{"formula": "one Ga atom on a free-standing octahedral (1T) PtS₂ monolayer missing one S atom from its upper face", "xc": "r2SCAN+rVV10", "remark": "this method missed its lab check; may not be converged", "energy relative to the free atom (at the transition state for passing through) [eV]": -1.52, "energy relative to bulk Ga (at the transition state for passing through) [eV]": 1.51, "energy relative to an adatom on the pristine sheet (at the transition state for passing through) [eV]": 0.28}
{"formula": "the gas-phase ligand exchange TiF4 + Al(CH3)2Cl → TiClF3 + Al(CH3)2F", "xc": "collision-limit rate theory on PW6B95-D3(BJ)//ωB97X-D3(BJ)", "remark": "not checked against measurements; no saddle was found, and the real rate may be far lower", "log10 of an upper bound on the rate constant in cm³ molecule⁻¹ s⁻¹ (100 °C, high-pressure limit)": -9.7, "log10 of an upper bound on the rate constant in cm³ molecule⁻¹ s⁻¹ (200 °C, high-pressure limit)": -9.6, "log10 of an upper bound on the rate constant in cm³ molecule⁻¹ s⁻¹ (300 °C, high-pressure limit)": -9.5, "log10 of an upper bound on the rate constant in cm³ molecule⁻¹ s⁻¹ (400 °C, high-pressure limit)": -9.5}
{"formula": "HfO₂ (polar orthorhombic, No. 29) doped with Y and Ta on 12.5% and 12.5% of the cation sites respectively", "case": "fully relaxed, one Hf₂₄Y₄Ta₄O₆₄ special quasirandom structure (SQS), single-domain, x_1 along the long axis and x_3 along P, with P referenced to fluorite", "xc": "r2SCAN", "remark": "not checked against measurements", "elastic constant C11 [GPa]": 337, "elastic constant C22 [GPa]": 392, "elastic constant C33 [GPa]": 382, "elastic constant C23 [GPa]": 127, "elastic constant C13 [GPa]": 97, "elastic constant C12 [GPa]": 130}
{"formula": "amorphous Al2O3 on amorphous Si3N4", "case": "Al atom (bonded to 4 O at 1.72 to 1.82 Å; 5.3 Å into the amorphous Al2O3 from the interface) in a stack", "xc": "r2SCAN ΔSCF on HSE06 geometries", "remark": "atoms' shifts narrowly missed their lab check; one small model of the interface; the frozen core made Al's shifts 12% off in test molecules", "core-level Al 2p binding-energy shift (relative to the mean line inside the amorphous Al2O3) [eV]": -0.27}
{"formula": "one F atom + pristine 1L-WS₂ (1H phase, no substrate)", "case": "at the saddle point for passage through the sheet", "xc": "rev-vdW-DF2 on r2SCAN+rVV10 geometries", "net spin moment [μB]": 1}
{"formula": "Ta2Be", "sg": "I4/mcm", "xc": "r2SCAN with spin–orbit coupling + Boltzmann transport", "remark": "the same calculation in r2SCAN missed its lab check; the mean free path is too short for Boltzmann transport to be reliable", "electron mean free path at 295 K, as ρλ over the phonon-limited resistivity (along a) [nm]": 3.58, "electron mean free path at 295 K, as ρλ over the phonon-limited resistivity (along c) [nm]": 3.77, "current-weighted electron mean free path at 295 K (along a) [nm]": 3.94, "current-weighted electron mean free path at 295 K (along c) [nm]": 4.03}
{"formula": "amorphous Al₂O₃ surface with OH at an areal density of 7.2 nm⁻²", "case": "O atom (bonded to C, and to Al of the surface) of intact adsorbed butanal, adsorbate coverage of 0.90 per nm²", "xc": "r2SCAN ΔSCF on r2SCAN+rVV10 geometries", "remark": "one small patch, and a learned potential made the glass; the surface is metastable, as it has a lower form; less sure, as electrons probably drifted into a level that the hole pulls down", "core-level O 1s binding energy (from the vacuum level of the adsorbate-free surface, calibrated to one measured line) [eV]": 538.75, "core-level O 1s binding-energy shift (relative to the substrate's own line) [eV]": 2.72, "final-state (screening) part of the O 1s shift (relative to the substrate's own line) [eV]": 0.28}
{"formula": "MoO₂I₂* → MoO₂I* + I* on the Si-terminated tetragonal MoSi₂(112) surface", "xc": "RPBE//rev-vdW-DF2", "remark": "the barrier may be too low, as DFT didn't follow the whole path; the top lies below the separated reactants or products", "energy of the transition state relative to the gas-phase reactant [eV]": -1.46}
{"formula": "GaN", "sg": "P6₃mc", "case": "hexagonal wurtzite, shear plane (11-20), shear direction [0001], cell otherwise free to deform", "xc": "RPBE", "remark": "not checked against measurements; in r2SCAN an instability sets in before the peak", "engineering shear strain at the peak stress [%]": 38.5}
{"formula": "loss of one H atom from adsorbed CH₂CHN to the Al/Ni-terminated NiAl(110) surface, leaving CHCHN* and H*", "xc": "RPBE//rev-vdW-DF2", "activation barrier from the adsorbed reactant [eV]": 0.85}
{"formula": "La on Si's site in a stack of amorphous SiO2 between TaN(001) electrodes with 4.0 more O per nm²", "case": "3.7 Å from the electrode's outer plane at interface 1, in the amorphous SiO2, at a site bonded to 4 O, 8.0×10¹³ per cm²", "xc": "PBEsol", "remark": "one site in one model; includes another atom's leaving its site; only its sign was checked against measurements", "shift of the electron barrier (positive if the effective work function rises) [eV]": -0.62}
{"formula": "one boron atom incorporated on the titanium sublattice of C54-type TiSi₂ at 4.7 Å below the silicon-terminated (111) face", "case": "axis convention a < b < c, B relaxes away from the substitutional site", "xc": "rev-vdW-DF2", "remark": "this method missed its lab check on pure metals; the clean surface is partly reconstructed; metastable, as the impurity lies lower away from the site", "substitution energy (B taken from gaseous BH3 minus 3/2 H2, Ti returned to solid Ti) [eV]": 3.68}
{"formula": "a-Si₂N₂O with coverages of 1.7 nm⁻² for NH₂, 3.4 nm⁻² for OH and 3.4 nm⁻² for NH", "case": "etch step (*NH)(*O)SiF2 + HF(g) + HF(g) → (*O)SiF3···*NH2 + HF(g) (HF adding across the Si-N back bond, with a second HF as the proton's relay; once the site has reacted with 1 HF), at the Si initially coordinated to two F (1.58, 1.60 Å), one O (1.62 Å) and one N (1.68 Å), 1.18 nm² surface cell", "xc": "r2SCAN+rVV10", "remark": "its edge-sharing tetrahedra may be unusually reactive; one patch of a glass that a learned potential made; one site of one small amorphous model; the surface is metastable, as it has a lower form", "highest occupied level of the slab (after the step, with any gaseous product gone, relative to vacuum) [eV]": -5.98, "lowest unoccupied level of the slab (after the step, with any gaseous product gone, relative to vacuum) [eV]": -1.55, "change in the cell's outward dipole (after the step, with any gaseous product gone, from the surface before the step) [e Å]": -0.33}
{"formula": "isolated Pd atom on suspended pristine graphene", "case": "at the relaxed adatom position", "xc": "r2SCAN+rVV10", "remark": "this method missed its lab check", "distance from the sheet's mid-plane [Å]": 2.10}
{"formula": "Ge", "case": "Niᵢ diffusion, path: the lowest for long-range travel, charge 0", "xc": "PBEsol", "remark": "an unconfirmed saddle; the same calculation in r2SCAN missed its lab check", "lowest principal value of the saddle's elastic dipole less the ground state's orientation average (positive if it expands the crystal) [eV]": -2.8, "middle principal value of the saddle's elastic dipole less the ground state's orientation average (positive if it expands the crystal) [eV]": -2.7, "highest principal value of the saddle's elastic dipole less the ground state's orientation average (positive if it expands the crystal) [eV]": 1.2}
{"formula": "Si(100)-p(2×2) (clean, buckled dimers)", "case": "surface Si atom (bonded to 3 Si, and to Si of the adsorbate; 0.3 Å below the adsorbate-free surface's top heavy atom; one of 2 alike) beside reacted Si2H6 (split into 2 × SiH3 (on Si)), adsorbate coverage of 0.85 per nm²", "xc": "PBEsol ΔSCF on r2SCAN+rVV10 geometries", "remark": "its lab check passed, but had no case like this; other products may be lower", "core-level Si 2p3/2 binding energy (from the vacuum level of the adsorbate-free surface, calibrated to one measured line) [eV]": 104.29, "core-level Si 2p3/2 binding-energy shift (relative to the substrate's own line) [eV]": -0.05}